Simulation summary

* Co1 Fe2 Ge1(210) surface in F-43m, no. 216: r2SCAN γ_surf 2.01 J/m2
* Be1 F2(010) surface in C2/m, no. 12: r²SCAN+rVV10 γ_surf 0.32 J/m2
* La1 O4 Ta1(100) surface in Pna21, no. 33: r2SCAN γ_surf 0.82 J/m2
* Ga1 Nb3 O9(102) surface in Pmc21, no. 26: r2SCAN γ_surf 0.87 J/m2
* Nb1 O5 V1(001) surface in P21/m, no. 11: r²SCAN+rVV10 γ_surf 0.54 J/m2
* Li1 Na7(001) surface in P4/nmm, no. 129: r2SCAN γ_surf 0.23 J/m2
* Al2 Cu1 Ga2 Ge8 Li3 N16(10-1) surface in Pm, no. 6: r2SCAN γ_surf 1.53 J/m2
* Ba3 Bi4 Br8 I4 Sr9(100) surface in C2, no. 5: r2SCAN (remark: perhaps lowered by a distortion) γ_surf 0.37 J/m2
* Al1 Ba1 La1 O6 Ti1(100) surface in F-43m, no. 216: r2SCAN (remark: may be polar) γ_surf 1.42 J/m2
* hexagonal MgB2(10-13) surface: r²SCAN+rVV10 γ_surf 2.18 J/m2
* Ca1 O4 Rb2 Si1(101) surface in I-4, no. 82: r2SCAN (remark: perhaps lowered by a distortion) γ_surf 0.61 J/m2
* Al2 Hf1(110) surface in Fd-3m, no. 227: r2SCAN γ_surf 1.80 J/m2